DFT-LDA predicts that Y3Pd2 (space group No. 148) has a heat of formation of -0.74 eV/atom.
r2SCAN+rVV10 predicts that BiScTe3 (space group No. 10) has a heat of formation of -0.81 eV/atom.
r2SCAN meta-GGA predicts that Tl3Mn2F7 (space group No. 139) has a heat of formation of -2.44 eV/atom.
r2SCAN meta-GGA predicts that Sc3Fe7B2 (space group No. 166) has a heat of formation of -0.26 eV/atom.